According to DFT (PBEsol), Mg2Ir5SiB2 (P4/mbm) (partner: Cu(111), face: (0 0 1)) has an interfacial work of adhesion W<sub>a</sub> to (111)-oriented copper, computed with the PBEsol functional of 3.85 J m-2.